Compound, Space group, Theory, Remark, Formation energy [eV per atom]
tetragonal Mn3Zn, "I4/mmm, tetragonal", r2SCAN meta-GGA, doubtful: it includes the strain energy of another functional's geometry, 0.04